B3LYP-D4/C-PCM gives the fourth transition state in the aqueous cleavage of the Ge-Ge bond of Ge(OH)2F-GeH3 (a cluster model of germanium) by OH⁻ (3 further explicit waters, etchant at 1 mol/L, associative path; at this point: H transfer) a Ge-Ge distance (bond to the leaving group) of 4.291 Å and a magnitude of the imaginary frequency of 1122 cm-1.
r2SCAN with HSE06 band edges gives a Fe interstitial in wurtzite BeO in P6₃mc (remark: a lower state may be missing; not converged with the cell's size; less sure for a partly filled d or f shell; a charge may not be stable; an unsure finite-size correction; the host's gap may be too narrow) a transition level above valence band (-2/-4) of 9.39 eV and a transition level below conduction band (-2/-4) of 0.17 eV.